Computed values

Within r2SCAN+U+rVV10, Tl3VCl7 (Cm, #8) is found to have a ΔH_f of -1.18 eV per atom.
delta-ZnAu2(CN)4 was studied in r2SCAN meta-GGA, where its principal component of the electric field gradient at the zinc site equals -2.55 ×10²¹ V/m², its Zn-site field-gradient asymmetry parameter equals 0.22, its magnitude of the Zn quadrupole coupling constant equals 7.54 MHz and its position of the highest-frequency peak in the zinc NQR spectrum equals 2.24 MHz.
Within r2SCAN meta-GGA, Au2AgIn (I4/mmm, #139) is found to have a 5p orbital population per In atom (occupied states) of 2.5 and a DOS-weighted average of E − E_F over occupied In 5p states of -3.89 eV.
Sr2Cu3AuSn4 (P-4m2, #115) was studied in r2SCAN meta-GGA, where its DOS at the Fermi level equals 0.37 per eV per atom.
Within r2SCAN meta-GGA, EuCuAs (P63/mmc, #194) is found to have a worst-axis resistivity scaling figure of merit ρ_0 × λ of 122 ×10⁻¹⁶ Ω m² and a degree of transport spin polarisation of 94 %.
Within r2SCAN+rVV10, Nd3TiSb5 (P63/mcm, #193) (remark: 4f levels left out) is found to have a calculated E_g (with SOC) of 0.00 eV.
Within r2SCAN meta-GGA, Ba6Ag3Au (P21/m, #11) is found to have a 5p orbital population per Ba atom (occupied states) of 6.0, a DOS-weighted average of E − E_F over occupied Ba 5p states of -14.55 eV, a 4d orbital population per Ag atom (occupied states) of 9.9, a DOS-weighted average of E − E_F over occupied Ag 4d states of -4.97 eV, a 5d orbital population per Au atom (occupied states) of 9.8 and a DOS-weighted average of E − E_F over occupied Au 5d states of -4.53 eV.
Within HSE06 hybrid DFT, Ba8Mn8O23 (Amm2, #38) is found to have a maximum magnitude of the atomic-sphere moment μ(Mn) of 3.17 μB.
Within r2SCAN meta-GGA, PuOsB4 (Cmmm, #65) is found to have a density of states at the Fermi energy including spin-orbit interaction of 0.33 per eV per atom.
Within r2SCAN meta-GGA, Ga12Al6Ge (R-3) is found to have a V/N of 18.8 Å3/atom.
Within HSE06 hybrid DFT, KFeGe2O6 (C2/c) is found to have a calculated E_g^dir of 4.20 eV.
Within r2SCAN meta-GGA, VNiRuGa (F-43m, #216) is found to have a plasma energy of 1.53 eV, a Fermi-surface rms average of v_F of 2.86 ×10⁵ m/s, a ρ_0λ product of 68.6 ×10⁻¹⁶ Ω m² and a degree of transport spin polarisation of 100 %.